Compound; Symmetry; System; Method; Remark; Binding energy to the dislocation (positive = attractive) at a Fermi level 0.1 eV above the VBM [eV]; Binding energy to the dislocation (positive = attractive) at a Fermi level 0.98 eV above the VBM [eV]
Si; Fd-3m; interstitial H at the 90° Shockley partial, Burgers vector 1/6⟨112⟩, line along ⟨110⟩, glide plane (111), core structure: glide set, with the single-period reconstruction, one defect per 15.4 Å of line; HSE06 on r²SCAN geometries; "the same calculation in r2SCAN missed its lab check; the clean core has a lower form, which was corrected for"; 0.43; 0.90